Within r2SCAN+rVV10, non-crystalline arsenic-antimony-tellurium-selenium (17 at.% As, 27 at.% Sb, 50 at.% Te and 6 at.% Se) (remark: a learned potential made the glass) is found to have an electronic dielectric constant of 19.3 and a static dielectric constant ε0 of 51.3.
Within r2SCAN+rVV10, amorphous 76ZrO₂-17Ta₂O₅-7HfO₂ (mol%) (remark: a learned potential made the glass) is found to have an electronic dielectric constant of 4.60 and a static dielectric constant ε0 of 22.8.